iridium thermal ALD on the Ir(111) surface by alternating IrCl3 and SiH4 pulses, doses: 10 Pa for 2 s then 100 Pa for 10 s, with 5 s purges by a mean-field microkinetic model on r²SCAN+rVV10//rev-vdW-DF2 (worse than guessing on published processes) (remark: this model missed its lab check; some by-products' volatility is assumed; self-limited growth) → net growth per cycle (GPC) of Ir at 300 °C 19 atoms/nm²